Calculated properties

| compound | space group | system | theory | average volume per atom [Å^3/atom] |
|---|---|---|---|---|
| TiCuAl | #156 | - | r2SCAN | 15 |
| Ti2AlGaO6 | #146 | under biaxial strain of +3% in the (0001) plane | PBEsol | 10 |